Computed values

In$_{5}$PBi$_{2}$Sb$_{2}$ [R3m]
functional: MACE-MPA-0 (machine-learned potential)
shear modulus (Hill average): 13.11 GPa
Young's modulus (Hill average): 35.46 GPa
elastic constant C11: 60.80 GPa
elastic constant C12: 31.17 GPa
elastic constant C13: 26.71 GPa
elastic constant C33: 70.71 GPa